First-principles data

formula & space group & system & functional & result \\
\hline
ordered Sn0.5Ge0.5S0.5Se1.5 & P3m1, no. 156 & under biaxial strain of -2.4% in the (0001) plane & PBE+D3(BJ) & calculated E_g 0.0 eV \\
Sr2ZrRuO6 & P4/mmm, no. 123 & - & DFT (LDA) & spin polarization around the Fermi energy 5.65 % \\